DFT results

| Compound | Symmetry | System | Method | Remark | Theoretical energy band gap [eV] |
|---|---|---|---|---|---|
| orthorhombic lead iron tantalate (Pb2FeTaO6) | Pmm2, No. 25 | -1% uniaxial strain parallel to [001] | HSE06 | not the ground state | 2.0 |